Calculated properties

- LiBr(100) (Fm-3m) on an AlP(100) (F-43m) substrate: r2SCAN+rVV10 interface separation energy 0.685 J/m^2, shortest film–substrate distance 2.55 Å, interface dipole potential step ΔV -1.67 eV
- Nb3GeTe6 (2L): r2SCAN+rVV10 (remark: this method failed a lab check: work of separation) separation work 0.360 J/m^2
- TaS2(0001) (P6_3/mmc) on a CuTe(001) (Pmmn) substrate: r2SCAN+rVV10 interface separation energy 0.354 J/m^2, shortest film–substrate distance 3.48 Å, junction contact potential 1.44 eV
- SrWO4(001) (I4_1/a) on an Y2MoO6(100) (C2/c) substrate: r2SCAN+rVV10 interface separation energy 1.08 J/m^2, shortest film–substrate distance 2.27 Å, interface dipole potential step ΔV 0.374 eV